Calculated properties

Crystal; Symmetry; Case; Theory; Remark; Result
amorphous In-Zn-O with In:Zn = 1:1; -; "O atom (neighbours Zn at 2.01 Å (which has 4 O), Zn at 2.04 Å (4 O), In at 2.13 Å (5 O), In at 2.15 Å (5 O); 3.94 Å from the defect) at an O vacancy holding one H (charge +1; as H on metal; the missing O was bonded to 3 In; nearest metals In at 1.9 Å, In at 2.3 Å, In at 2.6 Å, Zn at 3.3 Å and Zn at 3.3 Å)"; r2SCAN ΔSCF; "not checked against measurements; a learned potential made the glass; includes a lasting rearrangement of the glass; without the cell's charged background, about 0.2 eV higher per unit of positive charge"; core-electron binding energy shift ΔCEBE of O 1s from the O mean in the defect-free film -0.20 eV
Co(CH2CHCH2)_ads → Co_ads + CH2CHCH2_ads on Co/Si-terminated CoSi2(110); -; -; RPBE//rev-vdW-DF2; this method puts whole depositions too far uphill; ΔEr (each adsorbed species calculated separately) -0.46 eV
Si(111) covered by 1 ML F (one per top Si atom); -; "etch step (*Si)SiF3 + Cl(g) → *Si• + SiClF3(g) (Cl• breaking the last Si-Si back bond; once the site has reacted with 2 F2), 1.15 nm² cell"; RPBE//r2SCAN+rVV10; "not checked against measurements; an adsorbed atom starts beneath the surface; its electronic state is in doubt; without the halogen atom's spin-orbit coupling"; energy of the adsorbed product state with respect to the separated reactants -3.25 eV
Ru substituting for Mo at the coincidence interface of tetragonal MoSi2(110) with β-Si3N4(0001); -; one solute atom per 0.53 nm², matched at 3:1 surface cells, rotated by 29.9°, Si3N4 strained by 3.1% and 2.8%; r2SCAN; "this method missed its lab check; an idealized interface, with no sites tried inside the Si3N4; the fracture surfaces are metastable; includes a transfer of charge that parted faces wouldn't have"; "Rice-Wang strengthening energy per solute atom (positive = strengthening, negative = embrittling), solute remaining on the Si3N4 surface 5.06 eV; change in work of separation per unit area, solute on the Si3N4 fracture surface 1.53 J m-2"
the reaction Al(N(CH3)2)3I* → Al(N(CH3)2)3* + I* on Al/Cu-terminated η2-CuAl(001) (axes b < c < a); -; -; r2SCAN+rVV10//rev-vdW-DF2; this method puts whole depositions too far uphill; ΔEr (each adsorbed species calculated separately) 0.10 eV
gas-phase protolysis Pt(CH3)2(cod) + CH3CH(CH3)OH → Pt(CH3CH(CH3)O)(CH3)(cod) + CH4; -; cod: 1,5-cyclooctadiene; ωB97X-D3(BJ); -; "molar activation entropy from infinitely separated reactants along the singlet reaction path at 1 bar and 298 K -197.2 J/(mol K); ZPE correction to the singlet barrier height measured from the isolated reactants -7.0 kJ mol⁻¹"
anatase cell of 16 TiO2 units with scandium replacing 1 of the titanium atoms and 1 Li in the interstices; -; lowest arrangement found, stress-free, space group Pmm2; HSE06 on r2SCAN+rVV10 geometries; not checked against measurements; theoretical Eg 3.61 eV
GaAs; F-43m; germanium on the gallium sublattice at the As-core 90° Shockley partial dislocation, Burgers vector 1/6⟨112⟩, line along ⟨110⟩, glide plane (111), core structure: glide set, with the double-period reconstruction, one defect per 16.0 Å of line; r2SCAN; -; "distance between germanium and its closest atom in the bulk, charge +1 2.46 Å; Löwdin charge of Ge in the bulk, charge state +1 0.25 e"
a 3-atom Nb cluster on monolayer MoSe2; -; lowest form found, unreacted with the surface; r2SCAN+rVV10; this method missed its lab check; "Eb = [n E_adatom/slab − E_cluster/slab − (n − 1) E_slab]/n 1.53 eV; energy per atom relative to the bulk metal 3.06 eV; per-atom atomization energy of the supported cluster, to free atoms and the bare surface 3.70 eV"
the CsCl-type IrAl(110) / 4 atomic planes of rock-salt TiN(001) / CsCl-type IrAl(110) junction; -; listed from the bottom up, matched at 7:10:7 surface cells, strained by up to 0.6%, each crystal's close-packed rows turned from the last one's by 9° then 9°; r2SCAN; "this method missed its lab check; an idealized interface"; work of adhesion at the upper TiN/IrAl interface 1.51 J m-2
Ir(111)-(2×2) with 0.25 ML of O in fcc sites; -; "F atom (in C4F5; bonded to C; F-C 1.30 Å) of reacted hexafluorobutadiene (split into F (on Ir) and C4F5 (on Ir and O)), coverage 0.98 per nm²"; PBEsol ΔSCF on r2SCAN+rVV10 geometries; "not checked against measurements; other products may be lower"; EB(F 1s) plus adsorbate-free surface work function, minus EB of F bonded to C in gaseous C4F6 (F–C 1.31 Å) -2.33 eV
Ti-doped layered hexagonal ZnO with charge-compensating cation vacancies (Ti on 4.17%, vacancies on 4.17% of cation sites), layers held flat; -; stress-free, one quasi-random Zn44Ti2O48 cell; PBEsol; not checked against measurements; "unit-cell edge length a 3.410 Å; lattice parameter c 4.480 Å"
SiBr2(NH2)2 + NH3 → SiBr(NH2)3 + HBr (gas-phase protonolysis); -; -; PW6B95-D3(BJ)//ωB97X-D3(BJ); -; ΔH_rxn at 298 K 28.0 kJ mol⁻¹
SiH2CH3 on the Si-terminated (112) surface of tetragonal MoSi2 bearing 2.4 (CH3)3CN species per nm²; -; 1.65 nm² cell; optB88-vdW//rev-vdW-DF2; the same calculation in rev-vdW-DF2 missed its lab check on clean surfaces; formation energy relative to CH4(g), SiH4(g) and H2(g) -0.13 eV
MoO2I2(ads) → MoOI2(ads) + O(ads) on Mo(110) at an I precoverage of 5.3 nm⁻²; -; 1.12 nm² cell; r2SCAN+rVV10//rev-vdW-DF2; "the same calculation in rev-vdW-DF2 missed its lab check on clean surfaces' barriers; the layer rearranges into a higher form than its reference, and a lower one may exist; the barrier may be too high, as the path starts above the reactants' lowest state"; forward activation barrier from the adsorbed reactant 1.08 eV
B1 MgO; -; Co_Mg, net spin 3 μB at charge 0 and 2 μB at charge -1; HISS; such values missed their lab check; "vertical luminescence energy for conduction-band electron capture, initial defect charge 0 0.82 eV; E_opt (vertical), electron photoionization to the conduction band from charge -1 3.39 eV; vertical emission energy for radiative capture of a hole by the defect in charge state -1 4.42 eV; vertical excitation energy from the VBM to the defect level, initial charge state 0 6.99 eV"
monoclinic ZrO2; P21/c; C_O-C_O complex, charge +1, spin 1/2, on the O site with 3 Zr at a mean 2.09 Å and the O site with 3 Zr at a mean 2.09 Å, about C1 symmetry, nucleus: C with 1 C at 1.29 Å and 3 Zr at 2.24 to 2.69 Å, part of the defect, 1.29 Å from the atom with the most spin; r2SCAN on HSE06 geometries; in a test radical the isotropic part was over 25% off the all-electron value; "isotropic ¹³C hyperfine coupling constant 19.8 MHz; ¹³C anisotropic hyperfine parameter b (A∥ = a + 2b) 22.1 MHz"
third intermediate in the aqueous cleavage of the Si-N bond of Si(NHSiH3)(NH2)2-NHSiH3 (a cluster model of silicon nitride) by two HF; -; "3 further explicit waters, etchant at 1 mol/L, its parts already together, associative path; at this point: adduct"; B3LYP-D4/C-PCM; -; internuclear distance of the scissile Si–N bond to the leaving group 1.819 Å
4H-SiC; P63mc; F on C's site next to Ti on Si's site, 4H polytype, charge 0, spin 1/2, on the hexagonal site of Si and the quasi-cubic site of C, about Cs symmetry, nucleus: Ti with 3 C at 1.99 to 2.08 Å and 1 F at 2.02 Å, part of the defect and with the most spin; HSE06; "transition-metal guests' couplings missed their lab check; much of the isotropic part may be the PAW potential's error; the orbital term is left out, and may be large"; A_iso(⁴⁷Ti) 13.1 MHz
gaseous ZrCl3(NiPr2); -; name: trichloro(diisopropylamido)zirconium; binary-encounter-Bethe (BEB) theory on Hartree-Fock orbitals with an ωB97M-V threshold; not checked against measurements; "total EI cross section (70 eV) 29.5 Å²; total EI cross section (100 eV) 28.8 Å²; total EI cross section (200 eV) 22.9 Å²; total EI cross section (500 eV) 13.4 Å²; total EI cross section (1000 eV) 8.11 Å²"
amorphous SiO2 with 4.1 OH per nm²; -; "reaction O-H* + O-Fe(iPr-amd)* → (O)2Fe* + HiPr-amd (later ligand exchange; following O-H* + Fe(iPr-amd)2 → O-Fe(iPr-amd)* + HiPr-amd; the grafted Fe is bonded to one O of the surface; iPr-amd = N,N'-diisopropylacetamidinato), 1.45 nm² cell"; HSE06-D3(BJ)//r2SCAN+rVV10; "not checked against measurements; may be largely strain; one patch of a glass that a learned potential made"; "energy change of reaction, final state = separated products 1.42 eV; reaction energy, final state = products on the surface before desorption -0.90 eV; E_des (product) 2.33 eV"
a-InGaZnO4 model prepared by cooling at 3 K/ps; -; 24 Zn atoms, defect-free, quenched sample 6; r2SCAN; "not checked against measurements; a learned potential made the glass"; "standard deviation of per-atom Zn 1s binding-energy shifts in the initial-state approximation 0.34 eV; minimum initial-state Zn 1s binding energy shift relative to the mean -0.54 eV; highest Zn 1s binding energy shift from the atoms' average in the initial-state approximation 0.79 eV"
O-vacancy defect near the interface between SiO2 and Si(110); -; 5.0 Å into the amorphous SiO2 from interface 1, total charge 0, reaction: Si-Si + H2 → Si-H + H-Si; r2SCAN; "one path at one site in one model; not checked against measurements"; "energy change from the isolated neutral site and gaseous H2 to the initial state 0.11 eV; apparent activation energy relative to the separated neutral site and gas-phase H2 2.13 eV; energy of the final state with respect to the neutral site plus free H2 -0.44 eV"
clean Pd(111); -; ordered monolayer of the phosphonic acid C8H19O3P (R-PO(OH)2 → RPO3H* + ½ H2, R = octyl), 5.09 molecules per nm², 1 per cell; rev-vdW-DF2; "this kind of calculation missed its lab check; r2SCAN+rVV10's magnetism here may be an artefact; such tilts were far too large"; angle between the chain axis and the surface normal 32 degrees